DFT results

compound, space group, system, theory, remark, average DOS within approximately ±0.4 eV of the Fermi level [states/eV per atom]
SrRh2As2, I4/mmm, -, r2SCAN+rVV10, -, 0.652
HfSnS₃Te, P3m1, -, r2SCAN+D3(BJ), doubtful, 0.219
Sn2S3Te, P3m1, "Ge substituting for Sn (next to 3 S and 3 Te), 1 in 8", rev-vdW-DF2, -, 0.344
BaIrNiAs2, I-4m2, -, vdW-DF-C09, -, 0.830
Mo₂Ge₃, C2/m, "neutral interstitial Mo, 30 atoms per supercell", DFT (PBEsol), -, 0.513
Sc2TiSnN, P4/mmm, "P substituting for N, 1 in 6", hybrid DFT (HSE06), -, 0.622
Zr2CoNiSi2, Pmc21, -, MS-PBEl, -, 0.616
NbW₂S₃Se₃, P3m1, -, GFN1-xTB (tight binding), -, 0.345
MgLa₂Ni₄Ge₃, P4̄m2, -, DFT (PBEsol), -, 0.719
Zr3TiSeTe7, P3m1, "P substituting for Te (site 6 of 7), 1 in 21", r2SCAN+D3(BJ), -, 0.339
Ca₂AuCu₃Ge₄, P4̄m2, "neutral antisite Au on the Ge sublattice (site 1 of 3), 30 atoms per supercell", EV93, -, 0.389
NbW₅Mo₂, C2/m, "neutral vacancy on the W sublattice (next to 2 Mo, 1 Nb and 5 W), 24 atoms per supercell", DFT (r2SCAN), -, 0.555
MgIn₇, Fm3̄m, -, DFT-LDA, doubtful, 0.521
Ca₅NbO₆, C2/m, -, DFT (r2SCAN), -, 0.509
Y6As2SbBi3, P-1, -, DFT (PBEsol), -, 0.200
Nb₇Mo, P4/mmm, "neutral vacancy on the Nb sublattice (site 3 of 4), 32 atoms per supercell", r2SCAN+SOC, -, 1.174